Within EAM (force field), the (1 0 0) surface plane of TaCo₂Ni (I-4m2) (3.6 Å thick film) is found to have a surface energy σ of 2.25 J/m^2.
Within HSE06, the (0 1 0) surface plane of CdZn₃S₃Te (Cm) (4.0 Å thick film) is found to have a surface energy σ of 0.16 J/m^2.
Within r2SCAN+D3(BJ)-ATM, the (11-20) surface of La2LuScO6 (P-6m2) (7.5 Å film) is found to have a surface energy σ of 1.18 J/m^2.
The (11-20) surface of LaZn2As2 (P-3m1) (8.5 Å film) was studied in r²SCAN, where its surface energy σ equals 0.80 J/m^2.
Within LAK, the (11-20) surface plane of Sr₂SbBr (R-3m) (11.9 Å thick film) (remark: doubtful: it includes the strain energy of another functional's geometry) is found to have a surface energy σ of 0.58 J/m^2.
Within BEEF-vdW, the (001) surface of MgRuO4 (P2/c) (5.0 Å film) (remark: doubtful: it includes the strain energy of another functional's geometry) is found to have a surface energy σ of 0.86 J/m^2.
Within HSE06, the (1 1 0) surface plane of Fe₅Pt₂PdNi₂ (Pmmm) (4.3 Å thick film) (remark: doubtful: it includes the strain energy of another functional's geometry) is found to have a surface energy σ of 1.77 J/m^2.
The (0 0 1) surface plane of BaSr₂Pd (Cmcm) (5.2 Å thick film) was studied in HSE12s (remark: doubtful: it includes the strain energy of another functional's geometry), where its surface energy σ equals 0.36 J/m^2.
Within r²SCAN, the (0 0 1) surface plane of CsAuSe₃ (C2/c) (10.6 Å thick film) is found to have a surface energy σ of 0.12 J/m^2.
Within PBEsol, the (110) surface of GeTe2 (I-42d) (6.2 Å film) is found to have a surface energy σ of 0.24 J/m^2.
The (11-20) surface plane of ZrAuGa (P6₃mc) (4.4 Å thick film) was studied in HSE03 (remark: doubtful: it includes the strain energy of another functional's geometry), where its surface energy σ equals 1.56 J/m^2.
Within WC, the (010) surface of Rh3CuZn2 (Cmmm) (18.9 Å film) (remark: doubtful: it includes the strain energy of another functional's geometry) is found to have a surface energy σ of 2.18 J/m^2.
Within WC, the (010) surface of Cd3ZnS2Se2 (Amm2) (15.8 Å film) (remark: doubtful: it includes the strain energy of another functional's geometry) is found to have a surface energy σ of 0.32 J/m^2.
The (0 1 0) surface plane of MgBeSe₂ (Cm) (7.7 Å thick film) was studied in r2SCAN+D3(BJ)-ATM, where its surface energy σ equals 0.55 J/m^2.
Within mBEEF, the (1 0 0) surface plane of V₅Au (Cmmm) (4.4 Å thick film) (remark: doubtful: it includes the strain energy of another functional's geometry) is found to have a surface energy σ of 2.35 J/m^2.
The (0 0 1) surface plane of MgInBr₃ (Pnma) (22.7 Å thick film) was studied in PBEsol, where its surface energy σ equals 0.08 J/m^2.
The (0 0 1) surface plane of Sr₂Bi₃ (Pnna) (6.6 Å thick film) was studied in r2SCAN+rVV10 (remark: doubtful: it includes the strain energy of another functional's geometry), where its surface energy σ equals 0.79 J/m^2.
Within BEEF-vdW, the (1 0 0) surface plane of Mn₄RhCo₃ (I4/mmm) (8.1 Å thick film) (remark: doubtful: it includes the strain energy of another functional's geometry) is found to have a surface energy σ of 2.32 J/m^2.
Within r2SCAN+D3(BJ), the (1 0 0) surface plane of barium zinc oxide (Pna2₁) (6.3 Å thick film) is found to have a surface energy σ of 0.68 J/m^2.
Within SevenNet-0 (machine-learned potential), the (010) surface of MnFe4 (Fmmm) (7.8 Å film) is found to have a surface energy σ of 1.58 J/m^2.
The (001) surface of Ti3B3N (Cmcm) (4.5 Å film) was studied in r2SCAN+D3(BJ)-ATM, where its surface energy σ equals 3.65 J/m^2.
The (0001) surface plane of hcp elemental tin (21.3 Å thick film) was studied in r²SCAN, where its surface energy σ equals 0.36 J/m^2. As measured, Sn (I41/amd) has a mean surface energy of 0.685 J/m² (solid-vapour, at the melting point).
The (010) surface of Cs2PdTe2 (Immm) (16.4 Å film) was studied in PBEsol, where its surface energy σ equals 0.32 J/m^2.
Within HSE06, the (10-10) surface plane of Ru₄Pt (P6₃/mmc) (7.0 Å thick film) (remark: doubtful: it includes the strain energy of another functional's geometry) is found to have a surface energy σ of 2.82 J/m^2.